| formula | symmetry | case | theory | remark | result |
|---|---|---|---|---|---|
| amorphous InGaZnO4 with 6.9 OH per nm² | - | band of the bend of OH bonded to Ga and In (the 2nd highest in wavenumber of 4 such; one mode per cell) at the reacting site before the step O-H* + WF6 → O-WF5* + HF, 1.2 nm² cell | r2SCAN+rVV10 | such values missed their lab check in r2SCAN+rVV10; one small patch, and a learned potential made the glass | band position (harmonic approximation) 947 1/cm; ω_harm (D in place of H) 714 1/cm |
| HfSiO4 | I41/amd | Co on Hf's site, charge +1, spin 3, about C1 symmetry, nucleus: O with 1 Si at 1.72 Å and 1 Hf at 2.41 Å, 2.34 Å from the atom with the most spin | HSE06 | a lower, rearranged state exists; the ground state is unsure | isotropic part of the ¹⁷O hyperfine tensor -14.0 MHz; anisotropic part b of the ¹⁷O hyperfine interaction (A∥ = a_iso + 2b) -20.5 MHz; nuclear quadrupole coupling constant of ¹⁷O -13.5 MHz; asymmetry parameter η 0.46; Voronoi spin population of the atom 0.871 electrons; N_s↑ − N_s↓ in the atom's PAW sphere 0.016 electrons |